DFT results

hexagonal HfInB (P-6m2, no. 187) was studied in DFT-r2SCAN, where its calculated density equals 10.17 g/cm^3, its cohesion energy equals 5.60 eV per atom and its N(EF) equals 0.41 per eV per atom.
cubic Sm3AlC (Pm-3m, no. 221) was studied in DFT-r2SCAN, where its calculated density equals 6.45 g/cm^3, its formation energy with respect to competing phases equals -16 meV per atom and its N(EF) equals 0.27 per eV per atom.
Within DFT-PBE, RbSmO2 (R-3m) is found to have a calculated density of 5.97 g/cm^3 and a formation energy with respect to competing phases of -86 meV per atom.
hexagonal B2O3 (P61, no. 169) was studied in DFT-r2SCAN, where its calculated density equals 3.22 g/cm^3, its formation energy with respect to competing phases equals 86 meV per atom and its cohesion energy equals 6.64 eV per atom. Experimentally, B2O3 (amorphous) has a density of 1812 kg/m³ (298 K). Experimentally, B2O3 (phase not stated) has a cohesive energy of 754.43 kcal/mol, or 6.5431 eV per atom (single crystal, atomization enthalpy at 298.15 K).
Within DFT-r2SCAN, monoclinic Zn2O(SeO4) (C2/c, no. 15) (spin-restricted) is found to have a calculated density of 4.94 g/cm^3 and a cohesion energy of 3.56 eV per atom.
Within r2SCAN+rVV10, rhombohedral Cs3Mo2I9 (R3m, no. 160) is found to have a calculated density of 5.06 g/cm^3, a formation energy with respect to competing phases of 11 meV per atom and a cohesion energy of 2.97 eV per atom.
Within DFT-r2SCAN, tetragonal Cu2BeO3 (I-4m2, no. 119) is found to have a calculated density of 5.46 g/cm^3 and a cohesion energy of 4.82 eV per atom.
monoclinic Sr2V3O9 (P21, no. 4) was studied in r2SCAN+rVV10, where its calculated density equals 4.22 g/cm^3, its formation energy with respect to competing phases equals 9 meV per atom and its cohesion energy equals 6.15 eV per atom.
monoclinic KNa2Au3Se3 (P21/m, no. 11) was studied in DFT-r2SCAN, where its calculated density equals 6.30 g/cm^3, its formation energy with respect to competing phases equals 13 meV per atom and its cohesion energy equals 3.08 eV per atom.
tetragonal VMnFe2Sb2 (P-4m2, no. 115) was studied in r2SCAN+rVV10, where its calculated density equals 7.45 g/cm^3, its formation energy with respect to competing phases equals 142 meV per atom, its cohesion energy equals 4.01 eV per atom and its N(EF) equals 0.61 per eV per atom.
Within DFT-PBE, Rb3AuO3 (C2/m) is found to have a calculated density of 5.36 g/cm^3, a formation energy with respect to competing phases of -23 meV per atom and a cohesion energy of 3.07 eV per atom.
orthorhombic AlSbTeSe2 (Pnma, no. 62) was studied in r2SCAN+rVV10, where its calculated density equals 5.47 g/cm^3 and its cohesion energy equals 3.42 eV per atom.
monoclinic Ta3Si5P (C2, no. 5) was studied in DFT-r2SCAN, where its calculated density equals 9.22 g/cm^3, its formation energy with respect to competing phases equals 83 meV per atom, its cohesion energy equals 6.07 eV per atom and its N(EF) equals 0.24 per eV per atom.
RbCuCl4 (C2/c) was studied in r2SCAN+rVV10, where its calculated density equals 3.15 g/cm^3, its formation energy with respect to competing phases equals 28 meV per atom and its cohesion energy equals 2.92 eV per atom.
Within DFT-PBE, orthorhombic La3Sn4 (Cmcm, no. 63) is found to have a calculated density of 6.72 g/cm^3, a formation energy with respect to competing phases of 5 meV per atom, a cohesion energy of 4.39 eV per atom and a N(EF) of 0.46 per eV per atom.
Within DFT-r2SCAN, LiMgMn2Te4 (I-4) is found to have a calculated density of 4.28 g/cm^3, a formation energy with respect to competing phases of 74 meV per atom, a cohesion energy of 3.06 eV per atom and a N(EF) of 0.43 per eV per atom.
tetragonal Rb2HfOF4 (P4/mmm, no. 123) was studied in r2SCAN+rVV10, where its calculated density equals 4.68 g/cm^3, its formation energy with respect to competing phases equals 28 meV per atom and its cohesion energy equals 5.37 eV per atom.
Within DFT-r2SCAN, monoclinic Li4Ag2F11 (Cm, no. 8) is found to have a calculated density of 3.72 g/cm^3, a formation energy with respect to competing phases of 52 meV per atom and a cohesion energy of 3.31 eV per atom.
triclinic Ti7F27 (P1, no. 1) was studied in r2SCAN+U, where its calculated density equals 2.55 g/cm^3 and its formation energy with respect to competing phases equals 22 meV per atom.
trigonal OsReBr6 (P-31m, no. 162) was studied in DFT-r2SCAN, where its calculated density equals 5.98 g/cm^3, its formation energy with respect to competing phases equals 120 meV per atom and its cohesion energy equals 3.19 eV per atom.
cubic U3Co3Sb4 (I-43d, no. 220) was studied in DFT-PBE, where its calculated density equals 11.37 g/cm^3, its formation energy with respect to competing phases equals -98 meV per atom, its cohesion energy equals 4.87 eV per atom and its N(EF) equals 1.26 per eV per atom.
monoclinic NaBeAsO4 (Cc, no. 9) was studied in DFT-r2SCAN, where its calculated density equals 3.43 g/cm^3, its formation energy with respect to competing phases equals 10 meV per atom and its cohesion energy equals 4.80 eV per atom.
rhombohedral NaGdS2 (R-3m, no. 166) was studied in r2SCAN+rVV10, where its calculated density equals 4.45 g/cm^3, its formation energy with respect to competing phases equals -118 meV per atom and its cohesion energy equals 5.00 eV per atom.
Within rev-vdW-DF2, hexagonal LaHCl2 (P63/mmc, no. 194) is found to have a calculated density of 3.89 g/cm^3 and a formation energy with respect to competing phases of -14 meV per atom.